formula; space group; system; functional; result
In7Te; Fm-3m; In_i[0], 32-atom cell; HSE; near-Fermi-level density of states (DOS, window half-width ≈ 0.4 eV) 0.385 states/eV per atom
Cd2SnSiP4; I-4; (100) surface, 14.4 Å film; DFT-LDA; VBM depth below vacuum 5.15 eV
Mg3Cd3SSe5; Cm; -; GGA-PBEsol; "hole effective mass mh* harmonically averaged over directions 0.397 mₑ; VRH shear modulus G 15.00 GPa; Young's modulus (Voigt–Reuss–Hill average) 41.01 GPa; frequency of the highest optical mode at Γ in the computed cell 328.5 cm-1; enthalpy of mixing ΔH_mix from the P31m end members Cd6SSe5 and Mg6SSe5 6.979 meV/atom; VRH Poisson's ratio 0.367"
ordered Ga0.25Al0.75As; R3m; Vac_As[0] (site 8 of 8), 48-atom cell; r²SCAN+rVV10; "total magnetic moment per cell 1 μB; maximum spin magnetic moment on a single atom 0.139 μB"